Simulation summary

## ZrPtNi2Pd2 (Imm2)
SevenNet-l3i5 (machine-learned potential) results
ω_max(Γ) of the simulation cell: 316.0 1/cm

## TaW3Se5Te3 (P3m1), P(Se) defect (site 1 of 5), substitution level 1/15
r2SCAN+rVV10 results
lattice parameter a: 3.428 angstrom
c-axis length: 26.71 angstrom
doped-site bond distance d_avg, averaged over the 3 nearest neighbours: 2.402 angstrom
volume change per atom: -0.688 %

## Sc4Rh2Ga (R-3m), Zn(Ga) defect, substitution level 1/4
HISS results
electronic DOS in a window of about ±0.4 eV centered on the Fermi energy: 0.396 states/eV per atom

## VCr2AlB4 (Pmmm), Zr substituting for V, 1 in 4
DFT (PBEsol) results
electronic DOS in a window of about ±0.4 eV centered on the Fermi energy: 0.384 states/eV per atom

## MoFe4 (I4/m), neutral Fe(Mo) defect, cell size N_atoms = 25
DFT (PBEsol) results
electronic DOS in a window of about ±0.4 eV centered on the Fermi energy: 0.777 states/eV per atom
electron spin polarization in an energy window around EF: 8.25 %
total spin magnetic moment of the cell: 43.93 Bohr magnetons
maximum atom-resolved spin moment: 2.272 Bohr magnetons

## Au5In3 (Cmcm), Pb(In) defect (7-fold site), substitution level 1/12
DFT (PBEsol) results
lattice parameter a: 8.524 angstrom
b: 7.337 angstrom
c-axis length: 10.17 angstrom
doped-site bond distance d_avg, averaged over the 7 nearest neighbours: 2.966 angstrom
volume change per atom: 1.174 %

## Ru3Sn2S2 (R-3m), neutral Sn vacancy (6-fold site), 28-atom cell, from the pure elements
r2SCAN+SOC results
remark: doubtful: it includes the strain energy of another functional's geometry
ΔEf: 2.99 eV

## NbCo4Ni (F-43m)
DFT (PBEsol) results
electronic DOS in a window of about ±0.4 eV centered on the Fermi energy: 1.460 states/eV per atom
electron spin polarization in an energy window around EF: -54.43 %
maximum atom-resolved spin moment: 1.007 Bohr magnetons

## ordered GaTe0.125Se0.375S0.5 (Pm), neutral Ga(Se) defect (site 2 of 3), cell size N_atoms = 32
HSE06+D3(BJ) results
calculated energy of the lowest unoccupied state relative to the highest occupied state: 0.000 eV

## La2Cu2Ga (C2/m), Zn(Cu) defect, substitution level 1/14
hybrid DFT (HSE06) results
electronic DOS in a window of about ±0.4 eV centered on the Fermi energy: 0.679 states/eV per atom

## L21 MnCo2Al, Cu(Mn) defect, substitution level 1/8
PBEsol+DMFT results
maximum long-time d-shell magnetic moment in the paramagnetic phase: 3.236 Bohr magnetons
maximum equal-time d-shell moment: 3.460 Bohr magnetons

## CaTi2O4 (Cmcm), Cu(Ca) defect, substitution level 1/6
DFT (r2SCAN) results
electronic DOS in a window of about ±0.4 eV centered on the Fermi energy: 0.404 states/eV per atom

## SiSTe (P2_1/c)
rev-vdW-DF2 results
electron effective mass m*: 0.56 mₑ

## Ti2ZnO(001) surface (Cmcm), film 6.2 angstroms in thickness
DFT (r2SCAN) results
electronic DOS in a window of about ±0.2 eV centered on the Fermi energy: 0.696 states/eV per atom

## LiCaSb(001) surface (Pnma), film 4.1 angstroms in thickness
WC results
surface energy: 0.79 J/m^2

## ZnGa8Al2 (Cmmm), Hg(Al) defect, substitution level 1/6
DFT (r2SCAN) results
electronic DOS in a window of about ±0.4 eV centered on the Fermi energy: 0.351 states/eV per atom